Simulation summary

Formula & Space group & System & Functional & Longest Ce–neighbour distance in the first coordination sphere [Å] & ΔV/V [%] \\
\hline
Ce$_3$Co$_2$Zn$_2$ & #12 & 6 GPa & r²SCAN & 2.976 & -10.81 \\
Ce$_2$N$_2$Cl$_5$ & #65 & 3 GPa & r²SCAN & 1.993 & -8.592 \\